Simulation summary

CaH₄HgO₄, sheet
functional: rVV10
computed smallest direct gap: 1.770 eV

carbon (C) (R3̄)
functional: MACE-MPA-0 (machine-learned potential)
transverse speed of sound in a polycrystal: 11.19 km/s
elastic Debye temperature: 2063 K
measured: C (diamond, Fd-3m): transverse speed of sound = 12300 m/s, Debye temperature = 1850 K (CVD diamond)

Zr₂Hf₂CN₃ (R3m)
functional: LDA
computed band gap: 0.00 eV

Zr2HfSiO8 (I-4)
functional: GGA-PBE
density: 6.579 g/cm³
mean distance to the nearest neighbour: 1.899 Å
lattice constant a: 4.987 Å
lattice constant c: 10.50 Å
mean distance from the Hf site to its 4 nearest neighbours: 2.045 Å

Mn₂Rb₆O₅ (C2/m)
functional: r²SCAN
net magnetic moment: 0.00 μB/atom

ZnSiN2 (R3m), at 3 GPa
functional: HSE06@PBE
computed band gap: 2.27 eV

indium oxide (In₂O₃) (P3̄m1)
functional: HSE06@PBE
computed smallest direct gap: 1.908 eV
measured: In2O3 (Ia-3): band gap = 2.6 eV

simple cubic bismuth (Pm3̄m)
functional: PBEsol+D3
computed band gap: 0.00 eV
measured: Bi (phase not stated): band gap = 0.8 eV (monolayer, planar honeycomb bonded to SiC(0001), topologically nontrivial gap)

antiperovskite PbCa₃O (Pm3̄m)
functional: HSE
computed band gap: 0.39 eV

Sn₃Th (Pm3̄m), in the ThRh₃ lattice
functional: SevenNet-0 (machine-learned potential)
lowest optical phonon at the zone centre (negative if imaginary): 154.5 cm⁻¹

Nb₂TaC₃ (C2/m), in the TaNb₂N₃ lattice
functional: r2SCAN+rVV10
computed band gap: 0.00 eV

ordered Hf₀.₅Zr₀.₅S₂ (P3m1)
functional: PET-OMat-S+D3(BJ) (machine-learned potential)
bulk modulus: 40 GPa

AlGaInP₃ (P3m1)
functional: rSCAN
volume: 22.0 Å³/atom

ZrSiO4 (F-43m), on the lattice of GeSiO4
functional: GGA-PBEsol
mean electron effective mass: 0.66 m_e

L12 Pt₃Ti (Pm3̄m)
functional: TPSS
remark: doubtful
density of states within about 0.2 eV of the Fermi level: 0.380 states/eV per atom

Cr6PSb5 (R32)
functional: SevenNet-l3i5 (machine-learned potential)
lowest optical phonon at the zone centre (negative if imaginary): 21.08 cm⁻¹

Ir₂Fe₂Zn₂O₉ (P3̄c1)
functional: PBE+U
formation energy: -1.41 eV/atom

NbTaO₅ (Pmc2₁), ε_biax = +1.2% in the (010) plane
functional: GGA-PBEsol
energy relative to the unstrained cell: 0.532 meV/atom
mean in-plane stress, positive in tension: 0.789 GPa

SrCaRu2O6 (I-42m)
functional: SevenNet-l3i5 (machine-learned potential)
volume: 12.2 Å³/atom

zirconium nitride (ZrN) (P6₃/mmc)
functional: PET-OMAD-S (machine-learned potential)
lowest optical phonon at the zone centre (negative if imaginary): 174.4 cm⁻¹

Cd2SeTe (R3m)
functional: GGA-PBEsol
formation energy: -0.46 eV/atom

TaNb₂GeO₈ (Pmm2)
functional: GGA-PBE
remark: doubtful: it includes the strain energy of another functional's geometry
formation energy: -2.18 eV/atom

wurtzite magnesium telluride, at 3 GPa
functional: GGA-PBEsol
computed smallest direct gap: 2.466 eV
measured: MgTe (β, wurtzite, P63mc) at ambient pressure: band gap = 3.49 eV (direct)

Sb₂SeTe₂, sheet, in-plane εxx = εyy = -1.5%
functional: HSE
computed band gap: 1.14 eV